First-principles data

Compound, Space group, System, Theory, Remark, Result
a-InGaZnO4 obtained at a quenching rate of 270 K ps⁻¹, -, "O atom (of a hydroxyl; neighbours Zn at 1.98 Å (which has 4 O), Zn at 1.99 Å (5 O), In at 2.13 Å (5 O); H at 1.030 Å; 1.03 Å from the defect) at interstitial H (charge +1; as a hydroxyl; nearest metals Zn at 2.4 Å, Zn at 2.5 Å, Zn at 2.6 Å, Ga at 2.6 Å and In at 2.6 Å)", r2SCAN with a full core hole, such values missed their lab check; a learned potential made the glass, shift of the onset of the O K-edge absorption (relative to the same atom without the defect) 2.04 eV; shift of the centroid of the O K-edge absorption (relative to the same atom without the defect) 1.49 eV
alpha-quartz SiO2, P3221, "F on O's site next to Sn on Si's site, charge +1, C1 symmetry, atom: the defect's F, with 1 Si as neighbours", r2SCAN meta-GGA, -, "on-site force constant (stiffest axis, with all other atoms held) 33.2 eV/Å²; on-site force constant (middle axis, with all other atoms held) 3.73 eV/Å²; on-site force constant (softest axis, with all other atoms held) 3.39 eV/Å²"